Calculated properties

RPBE//r²SCAN+rVV10 predicts that the etch step (*Si)SiCl3 + H2O(g) → *SiH + SiCl3(OH)(g) (H2O breaking the last Si-Si back bond; once the site has reacted with 2 Cl2) on dimerized Si(100)-(2×1) with one terminal Si-Cl bond per dimer atom (1.18 nm² cell) (remark: not checked against measurements; includes the strain of a crowded layer) has an energy change on adsorption of the intact reactant (negative if bound) of 0.49 eV.
r²SCAN+rVV10//rev-vdW-DF2 gives the reaction Ni(cyclo[CCHCHCHCH])(NO)* → Ni(NO)* + cyclo[CCHCHCHCH]* on Al-terminated NiAl(100) (remark: the same calculation in rev-vdW-DF2 missed its lab check; an adsorbate's ring lies on the surface, and has nearly left its metal; a lower path, on which other bonds change too, may exist) an intrinsic activation energy of the surface step, from the adsorbed reactant of 0.93 eV.
HSE06 on r²SCAN geometries gives an O atom (bonded to 1 Ga and 2 Zn at 1.81 to 1.95 Å) in amorphous Ga-Zn oxide (Ga:Zn = 1:5) (defect-free, quenched sample 3) (remark: such values missed their lab check; a learned potential made the glass) a ¹⁷O quadrupole coupling C_Q (eQV_zz/h) of -4.77 MHz.
PBEsol (partly with r²SCAN force constants) + T-matrix and Boltzmann transport gives a rhenium substitutional on silicon (Re_Si) in 4H-CSi (#186) (4H polytype, hexagonal (h) Si site, charge +1, 2 unpaired electrons, no free-carrier scattering, 1e20 defects/cm³) (remark: the same calculation in r2SCAN missed its lab check on dopants that give free carriers; leaves out scattering by the defect's spin or reorientation; from a small supercell, whose images affect the defect strongly) an average defect scattering rate of 2 THz phonons from mass contrast alone of 4.4 ns⁻¹, an average defect scattering rate of 3 THz phonons from mass contrast alone of 61 ns⁻¹, an average defect scattering rate of 4 THz phonons from mass contrast alone of 740 ns⁻¹, an average defect scattering rate of 6 THz phonons from mass contrast alone of 120 ns⁻¹, an average defect scattering rate of 8 THz phonons from mass contrast alone of 61 ns⁻¹ and an average defect scattering rate of 12 THz phonons from mass contrast alone of 67 ns⁻¹.
HSE06 on r²SCAN geometries predicts that an In atom (with a share of the trapped electrons; neighbours O at 2.08, 2.14 and 2.24 Å; nearest metal Zn at 2.46 Å; 3.08 Å from the defect) at an O vacancy holding one H (charge -1; as H on metal; the missing O was bonded to 3 Zn; nearest metals Zn at 1.7 Å, Zn at 1.7 Å, Zn at 2.8 Å, Zn at 3.1 Å and In at 3.1 Å) in non-crystalline In-Zn oxide of metal composition In:Zn = 1:2 (remark: such values missed their lab check, which had only other elements; a learned potential made the glass; it may ionize in a larger cell; metals trap two of the electrons, and in HSE06 such forms are almost never as stable as charge +1; includes a lasting rearrangement of the glass) has a ¹¹⁵In NMR quadrupolar coupling parameter C_Q of -373 MHz and a η (EFG) of 0.51.
r2SCAN predicts that an NbOI2-type monolayer of ZrOI2 (relaxed from a polar start) (remark: not checked against measurements; it has no polar well) has an E_VBM − E_vac (top side) of -5.970 eV and a CB edge position vs. top vacuum level of -4.649 eV.
a mean-field microkinetic model on optB88-vdW//rev-vdW-DF2 (worse than guessing on published processes) predicts that thermal ALD of Ni2Si on Ni-terminated δ-Ni2Si(100) (axes b < a < c) from Ni(EtCp)2, then SiCl4, then H2 (doses: 10 Pa for 2 s then 100 Pa for 10 s then 100 Pa for 10 s, with 5 s purges) (remark: this model missed its lab check; growth from the precursor alone may be false; the model has no sink for the precursor's carbon, so any that stays limits growth; no sign that the precursor is stable) has a maximum deposition temperature within the ALD window, scanned from 50 to 400 °C of 175 °C.
rev-vdW-DF2 predicts that Co(tmeda)Cl₂* + Si* → Co(tmeda)Cl* + SiCl* on the Co(0001) surface (tmeda: tetramethylethylenediamine) (remark: this method missed its lab check; a bond is so stretched that an adsorbate may be little more than its pieces; close to its periodic image, so may depend on the cell's size; only an estimate, as no saddle converged; further bonds break past the saddle) has a reaction barrier referenced to the separately adsorbed reactants of 0.47 eV.
LDA predicts that polar orthorhombic (Pca21) ZrO2 with Er on 6.25% of the cation sites and compensating vacancies on 1.56% of the O sites ((111) film at 0% biaxial strain, one quasi-random Zr30Er2O63 cell, uniform polarization reversal with the polar and spacer layers swapping roles) (remark: not checked against measurements) has a ferroelectric switching barrier of 29.9 meV per formula unit, a relative energy of the reversed state (initial state = 0, dopants not redistributed) of 16.2 meV per formula unit and a half the switched polarization along c of 50.3 μC/cm2.
PBEsol predicts that Ti substituting for Mo at the coincidence interface of tetragonal MoSi2(110) with Ti-terminated TiN(111) (one solute atom per 0.71 nm², matched at 4:9 surface cells, rotated by 0.1°, TiN strained by 0.9% and 0.6%) (remark: the same calculation in r2SCAN missed its lab check; an idealized interface, with no sites tried inside the TiN; the conductor would break within itself first) has a change in Griffith work of interfacial separation per solute atom (Rice-Wang, negative if embrittling), solute on the TiN fracture surface of 2.40 eV.
HSE06-D3(BJ)//r²SCAN+rVV10 with a ωB97M-V cluster correction gives the reaction O-Mg(C5H5)* + H2O2 → O-Mg(OOH)* + CpH (co-reactant's ligand exchange; following O-H* + MgCp2 → O-Mg(C5H5)* + CpH; the grafted Mg is bonded to one O and one OH of the surface) on low-cristobalite SiO₂(101) carrying 4.9 single (Q³) SiOH groups per 100 Å² (1.63 nm² cell) (remark: r2SCAN+rVV10 missed its lab check on barriers; a lower path may exist) a reaction barrier with respect to the adsorbed initial state of 0.60 eV, a TS energy relative to isolated reactants of -0.25 eV, a reverse activation barrier Ea,r with respect to the adsorbed products of 0.72 eV and an overall barrier height including desorption, max(Ej − Ei) over all states i and later states j of 0.73 eV.
r²SCAN-D4//ωB97X-D3(BJ) predicts that the gas-phase formation of TiBrF₃ and BBr₂F from TiF₄ and BBr₃ via ligand exchange (remark: not checked against measurements) has an enthalpy of activation at 298 K (singlet pathway, from separated reactants) of 16.6 kJ mol⁻¹.
HSE06 gives a nickel substitutional on aluminum (Ni_Al) in α-Al₂O₃ (net spin 0 μB at charge +1 and 1 μB at charge 0) a configuration coordinate displacement ΔQ for the +1/0 transition of 1.21 amu^½ Å and a ΔR_max between charge states +1 and 0 of 0.14 angstrom.
r²SCAN ΔSCF gives the chlorine–sodium complex (Cl_S–Na_Zn) in sphalerite (SZn) (charge 0, atom: Na with 1 Cl at 2.55 Å and 3 S at 2.56 Å, part of the defect) (remark: such values missed their lab check, which had only other elements) a ΔEB(Na 1s) relative to Na_Zn (q = -1) of 0.93 eV, an initial-state contribution to the Na 1s core-level shift relative to substitutional Na on the Zn site in charge state -1 of 0.82 eV and a final-state relaxation contribution to the Na 1s BE shift (reference: Na on the Zn sublattice at charge -1) of 0.11 eV.
ωB97M-V//ωB97X-D3(BJ) predicts that the reactant complex of the gas-phase oxidative addition IrCp + HI → IrHCpI (triplet) (remark: not checked against measurements; strong spin-orbit coupling is left out) has a H(298 K) − ΣH(free reactants, 298 K) of -122.0 kJ mol⁻¹.
LAK on r²SCAN geometries predicts that an In atom (bonded to 6 O; 3.60 Å from the defect) at an O vacancy holding one H (charge -1; as H on metal; the missing O was bonded to 1 In and 2 Ga; nearest metals In at 1.7 Å, Ga at 1.9 Å, Ga at 2.4 Å, In at 3.2 Å and Ga at 3.4 Å) in non-crystalline In-Ga oxide of metal composition In:Ga = 2:1 (remark: such values missed their lab check, which had only other elements; a learned potential made the glass; it may ionize in a larger cell; metals trap two of the electrons, and in HSE06 such forms are almost never as stable as charge +1) has a ¹¹⁵In NMR quadrupolar coupling parameter C_Q of 318 MHz.
r²SCAN on r²SCAN+rVV10 geometries gives HfS₂ (P-3m1) with 11.1% of the Hf sites occupied by V (1.7×10²¹ cm⁻³) (bulk layered crystal, periodic array of neutral dopants, at the undoped r2SCAN+rVV10 lattice, no spin-orbit coupling) (remark: not checked against measurements) a calculated energy gap of the pure host crystal of 1.388 eV.
HSE06 ΔSCF on r²SCAN geometries predicts that a niobium substitutional on magnesium (Nb_Mg) in B1 MgO (charge +3, atom: Mg with 6 O at 2.02 to 2.19 Å, 3.1 Å from the defect) (remark: such values missed their lab check, which had only other elements; the frozen core may make Mg's shifts 10 to 20% too large) has a ΔEB(Mg 2p) relative to the perfect crystal of 1.29 eV.
HSE06 gives the calcium–manganese complex (Ca_Ga–Mn_Ga) in α-GaN (net spin 4 μB at charge -1 and 5 μB at charge -2) (remark: the pair isn't bound at some charges) a configuration coordinate displacement ΔQ for the -1/-2 transition of 1.52 amu^½ Å and a ΔR_max between charge states -1 and -2 of 0.21 angstrom.
r²SCAN+rVV10 gives the etch step (*N)3Si(OH) + H2O(g) → (*N)2Si(OH)2 + *NH (H2O breaking the Si-N back bond) on amorphous Si₃N₄ with NH₂ and NH surface densities of 4.3 and 4.3 nm⁻² (at the Si that starts bonded to O at 1.65, N at 1.73, N at 1.78 and N at 1.79 Å, whose 1.79 Å bond breaks, 1.16 nm² cell) (remark: not checked against measurements; one patch of a glass that a learned potential made; one site of one small amorphous model; the surface is metastable, as it has a lower form) an energy change on adsorption of the intact reactant (negative if bound) of -0.87 eV.
r²SCAN+rVV10 + harmonic transition-state theory on rescaled rev-vdW-DF2 geometries and vibrations gives N migration (outward) at Al₃Ta(110) (Al termination) (the most weakly bound atom of an adsorbed layer of 4.3 N atoms/nm² (3 per cell), with the others left on the surface, from its most stable site 2.15 to 5 Å deep to that up to 2.15 Å deep) (remark: not checked against measurements) a log10 of the rate coefficient in 1/s at 200 °C of 4.3, a log10 of the rate coefficient in 1/s at 300 °C of 5.8 and a log10 of the rate coefficient in 1/s at 400 °C of 6.8.
r²SCAN+rVV10 predicts that one lead atom on free-standing monolayer 1H-WSe₂ with a vacancy of one tungsten and three of its selenium neighbours (cut from the upper face) (remark: not checked against measurements; leaving the opening costs more) has a permeation barrier through the sheet from the upper side, relative to the adsorption site where the atom lands of 1.25 eV, a penetration barrier from below, relative to the landing site of 1.26 eV and a barrier to cross the sheet from its most stable binding site of 1.27 eV.
PBEsol + harmonic transition-state theory on rescaled r²SCAN geometries and vibrations gives S migration by the interstitial mechanism in MoN (Pnma) (at rest S takes a site of N and pushes that atom out, in the fastest direction, along [010], under 1 bar each of H2S and H2, as if the solution stayed dilute and no compound formed) (remark: not checked against measurements; the defect's cell may have distorted, which slightly raises its energy; the small cell strains the interstitial, raising its energy; the barrier along one axis is at rougher settings; a lower path may have been missed) a log10 permeability in atoms/(m·s) at 100 °C of -101.4, a log10 permeability in atoms/(m·s) at 400 °C of -47.6 and a log10 permeability in atoms/(m·s) at 800 °C of -22.6.
PBEsol ΔSCF on r²SCAN+rVV10 geometries gives a surface Ta atom (bonded to H and 10 Ta, and to C and Ga of the adsorbate; 0.3 Å above the adsorbate-free surface's top heavy atom) beside the adsorbed product of the step GaMe3 → GaMe2* + Me* on clean Ta(110) surface (coverage 0.81 per nm²) (remark: its lab check passed, but had no case like this; the product may have lower forms) a binding energy of the Ta 4f7/2 photoemission line (zero at the Fermi level, calibrated using one measured line) of 22.25 eV and a Ta 4f7/2 core-level shift with respect to the substrate line of 0.68 eV.
r²SCAN+rVV10 predicts that the reaction Nb-O + CH3OH → Nb-OCH3 + H-O of one molecule with one Nb-O bond in Nb₂O₅ in the amorphous state (at one 1.8 Å bond picked for a low product, with the attacked Nb bonded to 5 O, and the leaving O to 2 Nb at an angle of 142° to the bond, at the transition state) (remark: a learned potential made the glass; other bonds change too; the attacked bond doesn't fully break) has a magnitude of the imaginary frequency with all other glass atoms fixed of 1154 cm⁻¹, an internuclear distance r between the attacked niobium and the leaving oxygen of 2.01 angstrom, a distance of the molecule's oxygen atom from the attacked niobium atom of 2.24 angstrom, a separation of the migrating hydrogen from the molecule-derived oxygen of 1.23 angstrom and an O···H distance (leaving atom to transferred atom) of 1.23 angstrom.
DD-RSH-CAM gives a calcium substitutional on magnesium (Ca_Mg) in MgO₂Zn (#26) (an ordered alloy) a ZPL position for electron capture by a center of charge +1 of 4.50 eV, a structural relaxation energy after a defect of charge +1 captures an electron of 1.21 eV, a mean phonon energy Eph for capture of an electron by the +1 charge state of 49 meV, a lower bound on the HR factor for electron capture at charge +1 of 24.5, a classical energy barrier to non-radiative electron capture by the defect in charge state +1 of 2.25 eV and a peak photon energy emitted if electron capture by the +1 charge state is radiative of 3.29 eV.
HSE06 ΔSCF predicts that an added S atom (bonded to 1 Ga at 2.25 Å and 3 In at 2.55 to 2.77 Å; 1.6 Å into the amorphous InGaZnO4 from the interface) at an O vacancy with added S (charge 0; 1.6 Å into the amorphous InGaZnO4 from the interface) in a stack of a-Al₂O₃/a-InGaZnO₄ stack (remark: atoms' shifts narrowly missed their lab check; one small model of the interface) has a S 2p3/2 BE vs. amorphous InGaZnO₄ VBM (calibrated to one measured line) of 158.92 eV.
HSE06 predicts that tungsten in an interstitial position (Wᵢ) in zincblende GeSi (#216) (an ordered alloy, charge +1, spin 1/2, about C3v symmetry, nucleus: Ge with 4 Si at 2.40 Å, 4.92 Å from the atom with the most spin) (remark: sensitive to the k-mesh; the isotropic part lacks core polarization) has a germanium-73 hyperfine tensor eigenvalue closest to zero of -19.3 MHz, a ⁷³Ge principal hyperfine coupling constant of intermediate magnitude of -19.3 MHz and a ⁷³Ge principal hyperfine coupling constant (largest in magnitude) of -32.3 MHz.
PBEsol ΔSCF on r²SCAN+rVV10 geometries predicts that an F atom (bonded to Mo, and to Ti of the surface; one of 2 alike) of intact adsorbed MoF6 on clean anatase-TiO₂(101) slab (coverage 0.86 per nm²) (remark: not checked against measurements; at best metastable, as a reacted form is lower) has a F 1s binding energy minus that of F bonded to Mo in gaseous MoF₆ of -2.52 eV.
transition-state theory with Eckart tunneling on ωB97M-V//ωB97X-D3(BJ) gives the bimolecular oxidative-addition reaction between CuI(g) and N₂H₄(g) producing Cu(NH₂)₂I(g) (remark: this method missed its lab check on rates; spin-contaminated; part of the path wasn't followed, so the barrier may be higher; may be far slower at low pressure; the pair may be trapped as a complex) a log10 of the reaction efficiency k/k_coll at 100 °C in the high-pressure limit of -9.3, a log10 of the reaction efficiency k/k_coll at 200 °C in the high-pressure limit of -8.3, a log10 of the reaction efficiency k/k_coll at 300 °C in the high-pressure limit of -7.5 and a log10 of the reaction efficiency k/k_coll at 400 °C in the high-pressure limit of -7.0.
harmonic transition-state theory on RPBE//rev-vdW-DF2 predicts that the elementary step Ir(C₂H₄)* → Ir* + C₂H₄* over the (111) facet of iridium with nitrogen preadsorbed at 5.8 atoms nm⁻² (1.03 nm² cell) (remark: the surface itself rearranges; only an estimate, as no saddle converged) has a 200 °C forward rate constant, log10(k/s⁻¹) of -13.2, a 300 °C forward rate constant, log10(k/s⁻¹) of -8.9, a 400 °C forward rate constant, log10(k/s⁻¹) of -5.8 and a log10 of the reverse rate constant in s⁻¹ at 300 °C, per site at unit coverages of 1.7.
LAK on r²SCAN geometries predicts that an O atom (bonded to 2 Ga and 2 Zn; 3.80 Å from the defect) at an O vacancy with one H 3.0 Å away (charge -1; as H on metal; the missing O was bonded to 1 In and 2 Zn; the metals nearest to the vacant site are In at 1.5 Å, Zn at 1.7 Å, Zn at 2.6 Å, Ga at 3.1 Å and Zn at 3.1 Å) in amorphous In-Ga-Zn-O (In:Ga:Zn = 1:1:4) (remark: such values missed their lab check; a learned potential made the glass; metals trap two of the electrons, and in HSE06 such forms are almost never as stable as charge +1) has a ¹⁷O quadrupole coupling C_Q (eQV_zz/h) of -2.47 MHz.